## K1 P2 Rb1 Zn2 (space group P-3m1), (11-20) facet, 6.1 Å thick layer
LDA results
remark: doubtful: it includes the strain energy of another functional's geometry
γ_surf: 0.72 J m⁻²

## Ir1 Mg1 Sc2 (space group Fm-3m), (110) facet, 9.4 Å thick layer
r²SCAN results
γ_surf: 1.33 J m⁻²